According to PBEsol, half-Heusler ScPdSb has an incompressibility of 111 GPa.